First-principles data

ZnCd3Se4 in I-42m, sheet, 2 layers by HSE06@PBE -> ionization potential 6.42 eV
Al2As7B2In4Sb in Amm2 by DFT-LDA -> volume 22.6 Å³/atom